Formula; Symmetry; System; Theory; Lowest Γ-point phonon frequency excluding acoustic modes (imaginary reported as negative) [cm-1]
K3ScCl6; R-3; +0.8% uniaxial strain along [0001]; r2SCAN meta-GGA; 55.43